crystal; symmetry; system; theory; remark; highest zone-center phonon frequency [cm-1]
Cu3AsSe4; #215; at 0.5 GPa; SevenNet-0 (machine-learned potential); without LO-TO splitting; 181
NbGaO4; #13; -; r²SCAN; without LO-TO splitting; 827